Si3GeSn2 (Imm2, no. 44); PBE; unit-cell parameter a: 4.159 angstrom; b: 4.175 angstrom; c: 17.82 angstrom; calculated density: 4.233 g/cm3; ⟨dNN⟩: 2.506 angstrom; closest contact distance among atoms other than hydrogen: 2.439 angstrom
TlInP2S7 (C2, no. 5); PBE; unit-cell parameter a: 8.910 angstrom; b: 10.17 angstrom; c: 6.849 angstrom
Ti2InC (P6_3/mmc, no. 194); PBEsol; unit-cell parameter a: 3.108 angstrom; c: 14.03 angstrom; calculated density: 6.300 g/cm3; ⟨dNN⟩: 2.330 angstrom; minimum distance between any two atoms: 2.106 angstrom; vs measured: a = 3.13, c = 14.06 Å (MAX phase), density 6.19 g/cm³ (X-ray diffraction)
PdPtGeSi (P4mm, no. 99); PBEsol; unit-cell parameter a: 3.447 angstrom; c: 5.011 angstrom; calculated density: 11.22 g/cm3; ⟨dNN⟩: 2.479 angstrom; mean nearest-neighbour (NN) distance of palladium for a coordination number of 6: 2.550 angstrom
RuNiAl4 (R-3m, no. 166), palladium on the ruthenium site (Pd_Ru), 1 of 4 replaced; PBEsol; unit-cell parameter a: 4.045 angstrom; c: 20.04 angstrom; mean dopant-site bond length (CN = 8): 2.557 angstrom; change in cell volume per atom: 0.398 %
In (I4/mmm), Mg substituting for In, 1 in 27; r2SCAN (remark: doubtful: the k-mesh, or the interpolation on it, may be too coarse); unit-cell parameter a: 3.372 angstrom; c: 4.579 angstrom
Al6Te2SSe3, Sb substituting for Se (site 2 of 2) in a sheet, 1 in 9; PBEsol; unit-cell parameter a: 6.648 angstrom; thickness between the outermost atoms: 5.178 angstrom; mean dopant-site bond length (CN = 3): 2.607 angstrom; relative change in area per atom: 1.840 %
SrAl4 (I4/mmm, no. 139); PBE; unit-cell parameter a: 4.461 angstrom; c: 11.27 angstrom; vs measured: a = 4.45 Å (D1_3)
orthorhombic MnP (Pnma, no. 62); PBE; unit-cell parameter a: 5.186 angstrom; b: 3.154 angstrom; c: 5.841 angstrom; calculated density: 5.971 g/cm3; ⟨dNN⟩: 2.262 angstrom; minimum distance between any two atoms: 2.262 angstrom; vs measured: a = 5.91 Å (oP8, on the paper's own axes), density 5.706 g/cm³ (X-ray)
PbCdSe2 (Pmn2_1, no. 31); PBEsol; unit-cell parameter a: 4.025 angstrom; b: 7.248 angstrom; c: 7.179 angstrom; calculated density: 7.572 g/cm3; ⟨dNN⟩: 2.811 angstrom; minimum distance between any two atoms: 2.758 angstrom
Ga5AlN4P2 (P3m1, no. 156); PBE; unit-cell parameter a: 3.412 angstrom; c: 17.06 angstrom
In3GaO6 (R3), Ce substituting for In (site 3 of 3), 8.33% Ce; PBE; unit-cell parameter a: 5.491 angstrom; c: 14.58 angstrom; mean dopant-site bond length (CN = 6): 2.315 angstrom; change in cell volume per atom: 2.252 %
InGaPAs (Pmm2, no. 25), carbon on the phosphorus site (C_P), 1 of 8 replaced; PBEsol; unit-cell parameter a: 3.988 angstrom; b: 4.041 angstrom; c: 5.760 angstrom; mean dopant-site bond length (CN = 4): 2.110 angstrom; change in cell volume per atom: -3.021 %
NiSbS (P213), Se substituting for S, 1 in 8; PBEsol; unit-cell parameter a: 5.880 angstrom; mean dopant-site bond length (CN = 4): 2.467 angstrom; change in cell volume per atom: 1.197 %
KAlGeO4 (P31c, no. 159); PBEsol; unit-cell parameter a: 5.239 angstrom; c: 9.060 angstrom
MnAlO3 (P-1, no. 2), tin on the manganese site (Sn_Mn), 1 of 6 replaced; r2SCAN; unit-cell parameter a: 4.856 angstrom; b: 4.953 angstrom; c: 5.241 angstrom; mean dopant-site bond length (CN = 5): 2.048 angstrom; change in cell volume per atom: 2.524 %